First-principles data

## ScNb4 in C2/m
r²SCAN results
mean Sc-site bond distance (CN = 14): 3.113 Å